{"compound": "Sr₂Pt₂Ag", "space_group": "C2/c", "method": "r2SCAN", "L* (CIELAB colour)": 72, "CIELAB a*": -1, "CIELAB yellow-blue coordinate b*": 2, "chroma C*": 2}
{"compound": "MnRh2O6", "space_group": "P42/mnm", "method": "r²SCAN+U", "L* (CIELAB colour)": 64, "CIELAB a*": 3, "CIELAB yellow-blue coordinate b*": 1, "chroma C*": 3}
{"compound": "ordered HfAs₀.₅P₀.₅", "space_group": "R3m", "method": "r2SCAN", "L* (CIELAB colour)": 76, "CIELAB a*": -3, "CIELAB yellow-blue coordinate b*": 4, "chroma C*": 5}
{"compound": "LiMg₂Rh", "space_group": "Fm3̄m", "method": "r2SCAN", "L* (CIELAB colour)": 86, "CIELAB a*": -2, "CIELAB yellow-blue coordinate b*": 10, "chroma C*": 10}
{"compound": "MgAu2", "space_group": "Cmcm", "method": "r2SCAN", "L* (CIELAB colour)": 89, "CIELAB a*": 0.00, "CIELAB yellow-blue coordinate b*": 8, "chroma C*": 8}
{"compound": "LaFe₂Al₃", "space_group": "P6/mmm", "method": "r2SCAN", "L* (CIELAB colour)": 78, "CIELAB a*": -2, "CIELAB yellow-blue coordinate b*": 4, "chroma C*": 5}
{"compound": "Y₂Mg₃Ru₂", "space_group": "C2/m", "method": "r2SCAN", "L* (CIELAB colour)": 80, "CIELAB a*": 2, "CIELAB yellow-blue coordinate b*": -1, "chroma C*": 2}
{"compound": "MnP-type CoAs", "method": "r2SCAN", "L* (CIELAB colour)": 74, "CIELAB a*": 0.00, "CIELAB yellow-blue coordinate b*": 6, "chroma C*": 6}
{"compound": "Y3Ir2Ge3", "space_group": "Cmcm", "method": "r2SCAN", "L* (CIELAB colour)": 70, "CIELAB a*": 4, "CIELAB yellow-blue coordinate b*": -3, "chroma C*": 5}
{"compound": "Ca₂Ru₂Zn", "space_group": "Immm", "method": "r2SCAN", "L* (CIELAB colour)": 77, "CIELAB a*": 1, "CIELAB yellow-blue coordinate b*": 0.00, "chroma C*": 1}
{"compound": "Ce₂ONSe", "space_group": "P3m1", "method": "r2SCAN", "L* (CIELAB colour)": 64, "CIELAB a*": -5, "CIELAB yellow-blue coordinate b*": 2, "chroma C*": 5}
{"compound": "Ba₂Pt₄GeAs₃", "space_group": "P4̄m2", "method": "r2SCAN", "L* (CIELAB colour)": 73, "CIELAB a*": 0.00, "CIELAB yellow-blue coordinate b*": 11, "chroma C*": 11}
{"compound": "ScRuCuGa", "space_group": "F4̄3m", "method": "r2SCAN", "L* (CIELAB colour)": 72, "CIELAB a*": -2, "CIELAB yellow-blue coordinate b*": -4, "chroma C*": 4}
{"compound": "Cs₂Sn₂Sb₂Te", "space_group": "C2/m", "method": "r²SCAN+rVV10", "L* (CIELAB colour)": 61, "CIELAB a*": 1, "CIELAB yellow-blue coordinate b*": -3, "chroma C*": 3}
{"compound": "Ti₄Nb₃Al₉", "space_group": "P4/mmm", "method": "r2SCAN", "L* (CIELAB colour)": 78, "CIELAB a*": 0.00, "CIELAB yellow-blue coordinate b*": 2, "chroma C*": 2}
{"compound": "LaScMg₄", "space_group": "F4̄3m", "method": "r2SCAN", "L* (CIELAB colour)": 82, "CIELAB a*": -1, "CIELAB yellow-blue coordinate b*": -1, "chroma C*": 2}